Simulation summary

crystal & system & method & remark & result \\
\hline
cyclo-CH2CH2CH2CH2CH2 adsorption structure on Mo(111) & - & RPBE//rev-vdW-DF2 & the same calculation in rev-vdW-DF2 missed its lab check & ΔE_ads (negative for stable adsorption) 0.23 eV; formation energy w.r.t. CH4(g) + H2(g) 4.33 eV \\
adsorbed CF4 on a fluorinated wz-ZnO (10-10) surface carrying 11.9 F atoms per nm² & intact molecule, surface coverage 0.75 nm^-2 & rev-vdW-DF2//r²SCAN+rVV10 & not checked against measurements; the surface is metastable, as it has a lower form & binding energy to the surface (negative if bound) -0.19 eV \\
SiHCl3 adsorbed on dehydrated a-SiO2 with strained, exposed Si sites and a free OH density of 1.4 nm⁻² & intact molecule, surface coverage 0.69 nm^-2 & r²SCAN+rVV10 & this method missed its lab check; one small patch, and a learned potential made the glass; the surface is metastable, as it has a lower form; at best metastable, as a reacted form is lower in r2SCAN+rVV10 & binding energy to the surface (negative if bound) -0.57 eV \\
B2H6 on the fully Si–H terminated 4H-SiC(0001) surface & intact molecule, surface coverage 1.02 nm^-2 & rev-vdW-DF2//r²SCAN+rVV10 & not checked against measurements & binding energy to the surface (negative if bound) -0.17 eV \\